First-principles data

| Crystal | Space group | Theory | Result |
|---|---|---|---|
| TiTa$_{3}$Al$_{2}$C$_{2}$ | P3m1, No. 156 | r2SCAN | Ti–C nearest-neighbor distance 2.11 Å; Ta–C nearest-neighbor distance 2.17 Å; Ta–Al nearest-neighbor distance 2.85 Å; Ti–Al nearest-neighbor distance 2.85 Å |
| Y$_{3}$Ag$_{4}$Sn$_{4}$ | Immm, No. 71 | r2SCAN | Ag–Sn nearest-neighbor distance 2.73 Å; Y–Sn nearest-neighbor distance 3.20 Å; Y–Ag nearest-neighbor distance 3.25 Å |
| Li2HfTeO6 | R3 | r2SCAN | Te–O nearest-neighbor distance 1.91 Å; Li–O nearest-neighbor distance 1.99 Å; Hf–O nearest-neighbor distance 2.04 Å |
| ScHf$_{2}$Co$_{2}$ | P4/mbm, No. 127 | r2SCAN | Hf–Co nearest-neighbor distance 2.68 Å; Sc–Co nearest-neighbor distance 2.86 Å |
| Cs$_{2}$Mo$_{3}$As$_{3}$ | P-6m2, No. 187 | r2SCAN+rVV10 | Mo–As nearest-neighbor distance 2.61 Å; Cs–As nearest-neighbor distance 3.53 Å |
| TlTcH$_{2}$Cl$_{8}$ | C2/m, No. 12 | r2SCAN+rVV10 | H–Cl nearest-neighbor distance 1.33 Å; Tc–Cl nearest-neighbor distance 2.34 Å; Tl–Cl nearest-neighbor distance 2.76 Å |
| Ti$_{5}$SiSb$_{3}$ | P6$_{3}$/mcm, No. 193 | r2SCAN | Ti–Si nearest-neighbor distance 2.53 Å; Ti–Ti nearest-neighbor distance 2.74 Å; Ti–Sb nearest-neighbor distance 2.82 Å |
| CuRh$_{3}$O$_{6}$ | R3, No. 146 | r2SCAN | Cu–O nearest-neighbor distance 1.98 Å; Rh–O nearest-neighbor distance 2.01 Å |
| RbCaScF$_{6}$ | Imma, No. 74 | r2SCAN | Sc–F nearest-neighbor distance 2.00 Å; Ca–F nearest-neighbor distance 2.21 Å; Rb–F nearest-neighbor distance 2.78 Å |
| ZrNiZn$_{5}$ | P4/mmm, No. 123 | r2SCAN | Ni–Zn nearest-neighbor distance 2.43 Å; Zn–Zn nearest-neighbor distance 2.55 Å; Zr–Zn nearest-neighbor distance 2.81 Å |
| Rb$_{2}$HfTeS$_{2}$ | Cmcm, No. 63 | r2SCAN+rVV10 | Hf–S nearest-neighbor distance 2.50 Å; Hf–Te nearest-neighbor distance 2.70 Å; Rb–S nearest-neighbor distance 3.36 Å |
| Sr$_{3}$LaBi$_{4}$Cu$_{2}$O$_{12}$ | P1, No. 1 | r2SCAN+rVV10 | Cu–O nearest-neighbor distance 1.88 Å; Bi–O nearest-neighbor distance 2.06 Å; La–O nearest-neighbor distance 2.44 Å; Sr–O nearest-neighbor distance 2.55 Å |
| Ca$_{2}$Zn$_{3}$Ga$_{4}$Ge | P-4m2, No. 115 | r2SCAN | Zn–Ga nearest-neighbor distance 2.44 Å; Ga–Ge nearest-neighbor distance 2.60 Å; Ca–Zn nearest-neighbor distance 3.17 Å |
| RbPtPaSe$_{3}$ | Cmcm, No. 63 | r2SCAN+rVV10 | Pt–Se nearest-neighbor distance 2.53 Å; Pa–Se nearest-neighbor distance 2.80 Å; Rb–Se nearest-neighbor distance 3.39 Å |
| C22H32Na2O16 | P-1 | r2SCAN+rVV10 | H–O nearest-neighbor distance 0.97 Å; H–C nearest-neighbor distance 1.08 Å; C–O nearest-neighbor distance 1.23 Å; C–C nearest-neighbor distance 1.38 Å; Na–O nearest-neighbor distance 2.34 Å |
| CsLaTeBr$_{2}$ | Cmcm, No. 63 | r2SCAN+rVV10 | La–Br nearest-neighbor distance 2.91 Å; La–Te nearest-neighbor distance 3.26 Å; Cs–Br nearest-neighbor distance 3.55 Å |
| C18H18AuN6NaO2S6 | P-1 | r2SCAN+rVV10 | Na–O nearest-neighbor distance 2.28 Å; Au–S nearest-neighbor distance 2.32 Å |
| Pd$_{5}$CuZn$_{6}$ | Cmmm, No. 65 | r2SCAN | Pd–Zn nearest-neighbor distance 2.60 Å; Cu–Zn nearest-neighbor distance 2.63 Å |
| VPd$_{6}$Cu$_{2}$ | C2/m, No. 12 | r2SCAN | V–Pd nearest-neighbor distance 2.53 Å; Pd–Cu nearest-neighbor distance 2.61 Å |
| La2YTe4 | I-42d | r2SCAN+rVV10 | Y–Te nearest-neighbor distance 3.13 Å; La–Te nearest-neighbor distance 3.21 Å |
| Rb$_{2}$K$_{3}$InPb$_{8}$ | R-3m, No. 166 | r2SCAN | Pb–Pb nearest-neighbor distance 3.05 Å; In–Pb nearest-neighbor distance 3.13 Å; Rb–Pb nearest-neighbor distance 3.65 Å; K–Pb nearest-neighbor distance 3.69 Å |
| YNi$_{5}$Ge$_{3}$ | Pnma, No. 62 | r2SCAN | Ni–Ge nearest-neighbor distance 2.30 Å; Y–Ge nearest-neighbor distance 2.95 Å |
| InGa$_{2}$AlS$_{6}$ | C2/c, No. 15 | r2SCAN | Ga–S nearest-neighbor distance 2.25 Å; Al–S nearest-neighbor distance 2.39 Å; In–S nearest-neighbor distance 2.57 Å |
| P$_{2}$O$_{3}$F$_{4}$ | Pcca, No. 54 | r2SCAN+rVV10 | P–O nearest-neighbor distance 1.45 Å; P–F nearest-neighbor distance 1.53 Å |
| C$_{14}$H$_{10}$O$_{2}$ | P-1, No. 2 | r2SCAN+rVV10 | C–H nearest-neighbor distance 1.08 Å; C–O nearest-neighbor distance 1.21 Å; C–C nearest-neighbor distance 1.38 Å |
| La2RhPd3Ge4 | P-4m2 | r2SCAN | Pd–Ge nearest-neighbor distance 2.52 Å; Rh–Ge nearest-neighbor distance 2.52 Å; La–Pd nearest-neighbor distance 3.30 Å |
| LiGd$_{3}$S$_{4}$ | Pm-3m, No. 221 | r2SCAN | Gd–S nearest-neighbor distance 2.78 Å; Li–S nearest-neighbor distance 2.78 Å |
| C21H15NS | P-1 | r2SCAN+rVV10 | C–H nearest-neighbor distance 1.08 Å; C–N nearest-neighbor distance 1.30 Å; C–C nearest-neighbor distance 1.36 Å; C–S nearest-neighbor distance 1.73 Å |
| PdPtZnAl | F-43m | r2SCAN | Pd–Zn nearest-neighbor distance 2.64 Å; Pt–Al nearest-neighbor distance 2.64 Å; Pt–Zn nearest-neighbor distance 2.64 Å |
| Nb$_{5}$CrMn$_{4}$ | P4/mmm, No. 123 | r2SCAN | Nb–Mn nearest-neighbor distance 2.64 Å; Nb–Cr nearest-neighbor distance 2.67 Å |
| Na2TlSbS4 | P-421c | r2SCAN+rVV10 | Sb–S nearest-neighbor distance 2.35 Å; Na–S nearest-neighbor distance 2.86 Å; Tl–S nearest-neighbor distance 3.28 Å |
| MnAu$_{14}$Ga | Amm2, No. 38 | r2SCAN | Au–Ga nearest-neighbor distance 2.78 Å; Mn–Au nearest-neighbor distance 2.79 Å; Au–Au nearest-neighbor distance 2.85 Å |